DFT results

α-quartz SiO2(10-10) with 7.6 vicinal silanols per nm², band of the O-H stretch of weakly hydrogen-bonded OH bonded to Si (5 modes per cell), 1.3 nm² cell / r²SCAN+rVV10 (remark: such values missed their lab check in r2SCAN+rVV10) / harmonic wavenumber (intensity-weighted mean): 3628 cm-1 / harmonic wavenumber with D in place of H: 2644 cm-1
diamond cubic silicon (Fd3̄m), Cᵢ–B(Si) pair, charge 0, C2v symmetry, local vibrational mode: the 4th highest of 4 / DFT (r2SCAN) / harmonic wavenumber: 528 cm-1 / harmonic wavenumber (¹³C in place of ¹²C at the defect's C): 525 cm-1 / harmonic wavenumber (¹⁰B in place of ¹¹B at the defect's B): 533 cm-1
m-hafnia, Sr(Hf)–C(O) pair, charge +4, at a 3-fold site of O, C1 symmetry, local vibrational mode: the 4th highest of 4 / DFT (r2SCAN) (remark: its lab check passed, but had no case like this; may lie within the host's longitudinal optical band) / harmonic wavenumber: 850 cm-1 / harmonic wavenumber (¹³C in place of ¹²C at the defect's C): 829 cm-1
β-Si₃N₄(0001) with 6.0 NH₂/nm² and 6.0 NH/nm², band of the symmetric N-H stretch of weakly hydrogen-bonded NH2 bonded to Si (2 modes per cell) at the reacting site before the step N-H* + SiMe2(NMe2)2 → N-SiMe(NMe2)2* + CH4, cell area 1.5 nm² / rev-vdW-DF2 (remark: such values missed their lab check in r2SCAN+rVV10) / harmonic wavenumber (intensity-weighted mean): 3392 cm-1
wurtzite gallium nitride (P6₃mc), Hᵢ–As(N) pair, charge +1, Cs symmetry, local vibrational mode: the 3rd highest of 4, a bend or wag of H across its bond to N / RPBE at r²SCAN's lattice / harmonic wavenumber (72-site cell, one k-point): 781 cm-1
4H-silicon carbide, Hᵢ–Ge(Si) pair, 4H polytype, charge +1, Cs symmetry, local vibrational mode: the highest of 2, mainly a stretch of C-H / HSE06 at r²SCAN's lattice / harmonic wavenumber: 2770 cm-1
sapphire (aluminum oxide), C(O)–C(Al) pair, charge -1, C1 symmetry, local vibrational mode: the 2nd highest of 3 / DFT (r2SCAN) (remark: its lab check passed, but had no case like this) / harmonic wavenumber: 952 cm-1 / harmonic wavenumber (¹³C in place of ¹²C at both of the defect's C): 928 cm-1
gaseous GaCl2I⁺, doublet, cation of: dichloroiodogallium / ωB97X-D3(BJ) / harmonic wavenumber (mode 1 of 6 in ascending order): 45 cm-1 / harmonic wavenumber (mode 2 of 6 in ascending order): 103 cm-1 / harmonic wavenumber (mode 3 of 6 in ascending order): 116 cm-1 / harmonic wavenumber (mode 4 of 6 in ascending order): 192 cm-1 / harmonic wavenumber (mode 5 of 6 in ascending order): 427 cm-1 / harmonic wavenumber (mode 6 of 6 in ascending order): 556 cm-1
clean Si0.5Ge0.5(001)-2×1, band of the antisymmetric Si-Cl stretch of Cl bonded to Si (one mode per cell) at the reacting site after the step SiH2Cl2(g) → SiHCl2* + H* (at the two atoms of one dimer (bare Si and bare Si)), cell area 2.5 nm² / r²SCAN+rVV10 (remark: the product may have lower forms) / harmonic wavenumber: 561 cm-1
(NH₂ + H)/AlN(101̄0) at full coverage (one NH₂ atop each surface Al, one H atop each surface N), gain peak (mostly the symmetric N-H stretch of weakly hydrogen-bonded NH2 bonded to Al; the higher in wavenumber of 2 such) in the infrared difference spectrum (after less before, reacting groups only, field normal to the surface, 20 cm-1 line width) of the step N-H* + MoO2Cl2 → N-MoO2Cl* + HCl, cell area 0.9 nm² / r²SCAN+rVV10 (remark: the product may have lower forms) / harmonic wavenumber: 3470 cm-1
wurtzite zinc oxide (P6₃mc), Nᵢ, charge 0, Cs symmetry, local vibrational mode: the 2nd highest of 3, an asymmetric Zn-N-Zn stretch / DFT (r2SCAN) (remark: its lab check passed, but had no case like this) / harmonic wavenumber: 684 cm-1 / harmonic wavenumber (¹⁵N in place of ¹⁴N at the defect's N): 664 cm-1